Calculated properties

zinc-blende SiGe, iridium substituting for silicon, an ordered alloy, charge 0, spin 1/2, about C3v symmetry, nucleus: Ge with 4 Si at 2.40 to 2.41 Å, 6.13 Å from the atom with the most spin, mean of 3 alike / DD-PBE0 on HSE06 geometries (remark: the isotropic part lacks core polarization) / isotropic hyperfine coupling A<sub>iso</sub> of the ⁷³Ge nucleus -8.85 MHz / b(⁷³Ge) (hyperfine tensor with A∥ = a + 2b) -0.92 MHz